| Crystal | Space group | Case | Functional | Formation energy [eV] |
|---|---|---|---|---|
| Ga4ZnAu3Sr2 | P-4m2, No. 115 | neutral missing strontium atom (v_Sr), 40-atom host supercell, chemical potentials taken from the elemental phases | DFT (r2SCAN) | 3.55 |